First-principles data

Compound, System, Functional, Remark, Molecular ΔE_ads (negative for binding) [eV]
non-crystalline SiO2 with 4.1 surface OH groups per square nanometer, "bis(tert-butylimido)bis(dimethylamido)molybdenum adsorbed, surface cell area 1.45 nm²", HSE06-D3(BJ)//r²SCAN+rVV10, not checked against measurements; one patch of a glass that a learned potential made; the slab has a lower form, -1.43